1. Ni-doped Σ11 (113)[1-10] symmetric tilt grain boundary in fcc Cu, most favorable segregation site, 1 solute per 0.85 nm²: r²SCAN distance from the Ni solute to the nearest Cu atom 2.49 Å, atoms-in-molecules (AIM) charge of the Ni solute atom -0.08 e, site volume of the Ni solute from Voronoi tessellation 11.2 Å3
2. gas-phase protolysis Pt(acac)2 + HI → Pt(acac)I + Hacac, Hacac: acetylacetone (enol), acac: acetylacetonate: ωB97M-V//ωB97X-D3(BJ) κ_Eckart (highest TS, 100 °C) 1, κ_Eckart (highest TS, 200 °C) 1, κ_Eckart (highest TS, 300 °C) 1, κ_Eckart (highest TS, 400 °C) 1
3. aqueous oxidation of the Ge-H bond of GeH(GeH3)2-H (a cluster model of germanium) by peracetic acid with HF, microsolvated by 3 additional waters, 1 M etchant with its components preassociated, oxidation in a single step: r2SCAN-D4/SMD//B3LYP-D4 (remark: this method missed its lab check) reactant-complex free energy at 25 °C, referenced to the free reactants 24.0 kJ/mol, ΔG‡ relative to separated reactants (Ge-O and H-O forming, Ge-H and O-O breaking, 25 °C) 62.9 kJ/mol, ΔG(separated reactants → product complex) at 25 °C -336.1 kJ/mol
4. rutile TiO2 (P42/mnm), Cu on Ti's site, charge 0, spin 3/2, about C1 symmetry, nucleus: Cu with 6 O at 1.96 to 1.99 Å, part of the defect and with the most spin: DD-PBE0 on HSE06 geometries (remark: a lower, rearranged state exists) spin density integrated over the atom's Voronoi cell 1.025 electrons
5. amorphous silicon nitride with 20 at.% incorporated H (SiN:H, simulated as Si₄₄N₆₂H₂₆), one N2 molecule, diffusion bottleneck in a single cell, Si6N6 ring, centred 1.07 Å from the closest atom of the pristine glass, closest contact N···H at 2.14 Å: transition-state theory on r2SCAN+rVV10 (remark: not checked against measurements; the glass is a bond-switching model; for the intact gas, which may also react with the glass; uncertain by an order of magnitude or more; a real film may be far more permeable) common logarithm of that cell's permeation coefficient in mol/(m s Pa) for a dilute gas at 25 °C -77.6, common logarithm of that cell's permeation coefficient in mol/(m s Pa) for a dilute gas at 200 °C -54.6, common logarithm of that cell's permeation coefficient in mol/(m s Pa) for a dilute gas at 400 °C -42.8
6. TiSi (titanium monosilicide) (Pnma, #62), randomly distributed O interstitials, 3.1 defects per 100 lattice sites: GGA-PBEsol smallest nearest-neighbour separation between oxygen atoms 2.48 Å, smallest separation between any oxygen atom and its nearest silicon neighbour 1.68 Å, smallest separation between any oxygen atom and its nearest titanium neighbour 1.96 Å, smallest nearest-neighbour separation between silicon atoms 2.31 Å, smallest separation between any silicon atom and its nearest titanium neighbour 2.45 Å, smallest nearest-neighbour separation between titanium atoms 3.02 Å
7. the gas-phase ligand exchange Ru(C2H5)Cp(CO)2 + SiH2Cl2 → RuCpCl(CO)2 + SiH2ClCH2CH3: r2SCAN-D4//ωB97X-D3(BJ) (remark: not checked against measurements) enthalpy of reaction at 298 K 2.1 kJ/mol
8. gas-phase ion-pair formation e⁻ + SiMe2(NEt2) → SiMe2⁻ + NEt2⁺ (rearranged) + e⁻: PBE0-D3(BJ)//ωB97X-D3(BJ) (remark: not checked against measurements) thermochemical reaction threshold ΔE(0 K) 7.54 eV
9. Ru (elemental ruthenium) (P6₃/mmc, #194), substitutional S solute on the Ru site at a coherent (10-11) twin boundary: r²SCAN (remark: not checked against measurements; a lower structure may be missing) segregation energy E_seg at the fault-plane site with the smaller atomic volume, negative if segregation is favourable -1.056 eV
10. wurtzite AlN with Yb on 33.3% of the cation sites, stress-free, one quasi-random Al32Yb16N48 cell, single domain: HSE (remark: the same calculation in r2SCAN+rVV10 missed its lab check) piezoelectric strain constant d33 17.8 pm/V, piezoelectric strain constant d31 -7.3 pm/V, piezoelectric strain constant d15 -3.8 pm/V, piezoelectric strain coefficient d33,f of a laterally clamped film, along c 9.71 pm/V
11. α-aluminum(III) oxide (R-3c, #167), As at an interstitial site, q = +3: r²SCAN on-site force constant of As along the softest direction 37.3 eV/Å², As self-force constant in the principal direction of intermediate stiffness 39.5 eV/Å², As self-force constant along the stiffest principal axis 39.5 eV/Å²
12. isolated neutral Al–I diatomic system, most stable electronic state found: scalar-relativistic r2SCAN ε_HOMO(R = 0.25 Å) -4.50 eV, ε_HOMO(R = 0.3 Å) -5.33 eV, ε_HOMO(R = 0.35 Å) -1.71 eV, ε_HOMO(R = 0.4 Å) -1.78 eV, ε_HOMO(R = 0.45 Å) -2.20 eV, ε_HOMO(R = 0.5 Å) -2.44 eV
13. the reaction SiICH2CHCH2* → SiCH2CHCH2* + I* on Ni/Si-terminated NiSi(111): RPBE//rev-vdW-DF2 (remark: not checked against measurements; the surface itself rearranges; a pose that displaces a surface atom is lower) energy of reaction with all species adsorbed separately -0.23 eV
14. α-quartz silicon(IV) oxide (P3₂21, #154), Ga interstitial migration, path: the lowest for long-range travel along one line, charge +1: HSE (remark: not checked against measurements) activation energy for migration 0.04 eV, activation volume for migration (positive when the barrier increases with pressure) 0.2 Å3, rate of change of the diffusion barrier with equibiaxial tensile strain in the (001) plane -3 meV/%, lowest (signed) strain coefficient of the migration energy among orientations, under uniaxial tension along [100] -34 meV/%, (∂Em/∂ε)_max over orientations, uniaxial stress along [100], tension positive 22 meV/%
15. amorphous indium gallium zinc oxide with an atomic ratio of In:Ga:Zn = 2:2:1, In atom (with a share of the trapped electrons; neighbours O at 2.22, 2.23 and 2.26 Å; nearest metal Ga at 2.85 Å; 4.18 Å from the defect) at interstitial H (charge -1; as a hydroxyl; nearest metals Ga at 2.5 Å, In at 2.7 Å, Ga at 3.2 Å, In at 3.2 Å and Ga at 3.5 Å): r2SCAN ΔSCF (remark: not checked against measurements; a learned potential made the glass; it may ionize in a larger cell; metals trap two of the electrons, and in HSE06 such forms are almost never as stable as charge +1; includes a lasting rearrangement of the glass; without the cell's charged background, about 0.2 eV higher per unit of positive charge) EB(In 3d) − ⟨EB(In 3d, defect-free film)⟩ -0.63 eV
16. NbSi₂ (niobium disilicide) (P6₂22, #180), P atom occupying a Si lattice site: LAK + defect scattering theory (remark: not checked against measurements) orientationally averaged specific residual resistivity (dilute limit) 4.36 μΩ cm per at.%
17. aqueous half-reaction [MoO(OH)2(H2O)3]⁺ + e⁻ ⇌ [Mo(OH)4(H2O)2]: ωB97M-V/C-PCM//B3LYP-D4 with no outer waters and a literature proton hydration energy (remark: the same calculation in ωB97M-V/SMD missed its lab check) standard redox potential (vs. SHE) -0.05 V
18. gaseous Mo(N(CH3)2)3Cl: PW6B95-D3(BJ)//ωB97X-D3(BJ) singlet–triplet splitting E(T) − E(S) 16.7 kJ/mol
19. HfZrO₄ (hafnium zirconate) (Pc, #7), vacant Zr site, overall spin moment 1 μB when the defect charge is -3, 0 μB when it is -4, metastable arrangement when it is -4: HISS (remark: one charge is never the lowest (negative U); the host also self-traps holes; such barriers missed their lab check, and real ones can be far lower) Eb (Marcus), hole capture, q = -4 0.07 eV
20. hydroxylated monoclinic ZrO2(-111), with 4.5 bridging OH per nm², reaction O-H* + MoO2Cl2 → O-MoO2Cl* + HCl at a full inhibitor layer of trimethoxy(propyl)silane (bound by Si(nPr)(OMe)3 + H* → SiC5H13O2* + CH4O; 2.3 per nm²), 1.33 nm² cell, gas at 10 Pa: transition-state theory on rev-vdW-DF2//r2SCAN+rVV10 (remark: not checked against measurements; no saddle was found; the products lie above the transition state; with estimated vibrations) log10 of the reaction probability per surface collision at 400 °C -12.0
21. amorphous indium gallium zinc oxide with an atomic ratio of In:Ga:Zn = 1:2:1, Ga atom (bonded to 4 O; 3.41 Å from the defect) at an O vacancy (charge 0; the missing O was bonded to 3 In; nearest metals In at 1.8 Å, In at 2.0 Å, In at 2.6 Å, Ga at 3.4 Å and Ga at 4.0 Å): LAK on r2SCAN geometries (remark: such values missed their lab check; a learned potential made the glass; includes a lasting rearrangement of the glass) ⁷¹Ga quadrupole coupling C_Q (eQV_zz/h) -13.2 MHz
22. surface reaction CCHO_ads → CCO_ads + H_ads on single-crystal Ir(211): RPBE//rev-vdW-DF2 Ea from the adsorbed reactant 0.59 eV
23. Hf₀.₅Zr₀.₅O₂ with the monoclinic P21/c structure, Ca acceptors on 3.12% of the cation sublattice, O-site vacancies (1.56%) providing charge compensation, in-plane lattice fixed to the polar phase's (111) plane at 0% biaxial strain, most stable orientation of this phase, one Zr₁₆Hf₁₅CaO₆₃ special quasirandom structure: r2SCAN+rVV10 (remark: the monoclinic phase is strongly distorted) mean Bader charge on Ca atoms 1.59 e, mean Bader charge on Hf atoms 2.73 e, mean Bader charge on Zr atoms 2.69 e, mean Bader charge on O atoms -1.36 e
24. O diffusing outward at the Si-terminated (111) surface of TiSi₂ in the C54 structure, axes a < b < c, the most weakly bound atom of an adsorbed layer of 10.3 O atoms/nm² (7 per cell), with the others left on the surface, from its most stable site up to 2.15 Å deep to that on the surface: BEEF-vdW on rescaled rev-vdW-DF2 geometries (remark: not checked against measurements; the clean surface is partly reconstructed; metastable, as a structure with another adatom moved lies lower) overall activation energy (no ZPE) 2.23 eV